- RuIrSi4 [R-3m], (11-20) surface, 5.7 Å film: DFT-PBEsol mean distance to the nearest neighbour 2.405 Å, distance between the film's outermost nuclei 3.872 Å, shortest distance between two atoms 2.387 Å
- hexagonal HfWN$_2$ [#187], (11-20) slab, 8.8 Å film: DFT-PBEsol mean distance to the nearest neighbour 2.110 Å, distance between the film's outermost nuclei 7.475 Å, shortest distance between two atoms 1.998 Å